Calculated properties

One N2 molecule in SiO2 glass (at rest in the deepest energy well of a single cell, centered 3.06 Å from the closest atom of the undisturbed matrix, with a closest contact of 2.97 Å between N and O) was studied in r²SCAN+rVV10 (remark: a learned potential made the glass), where its highest harmonic normal-mode frequency of the gas species with the glass network fixed equals 2490 cm^-1, its 2nd highest harmonic eigenfrequency of the guest with the glass immobilised equals 130 cm^-1, its 3rd highest harmonic eigenfrequency of the guest with the glass immobilised equals 120 cm^-1, its 4th highest harmonic normal-mode frequency of the gas species with the glass network fixed equals 110 cm^-1, its 5th highest harmonic normal-mode frequency of the gas species with the glass network fixed equals 90 cm^-1 and its 6th highest harmonic normal-mode frequency of the gas species with the glass network fixed equals 50 cm^-1.
One NH3 molecule in amorphous hydrogenated silicon carbonitride (a-SiCN:H) containing 21 at.% hydrogen (Si46N32C26H28 model) (at rest in the deepest energy well of a single cell, centered 0.46 Å from the closest atom of the undisturbed matrix, with a closest contact of 1.43 Å between H and N) was studied in r²SCAN+rVV10 (remark: the glass is a bond-switching model; bonds of the glass change; for the intact gas, which may also react with the glass; counted from a lower form of the glass), where its 7th highest harmonic normal-mode frequency of the gas species with the glass network fixed equals 1090 cm^-1, its 8th highest harmonic normal-mode frequency of the gas species with the glass network fixed equals 940 cm^-1, its 9th highest harmonic normal-mode frequency of the gas species with the glass network fixed equals 670 cm^-1, its 10th highest harmonic normal-mode frequency of the gas species with the glass network fixed equals 620 cm^-1, its 11th highest harmonic normal-mode frequency of the gas species with the glass network fixed equals 470 cm^-1 and its 12th highest harmonic normal-mode frequency of the gas species with the glass network fixed equals 250 cm^-1.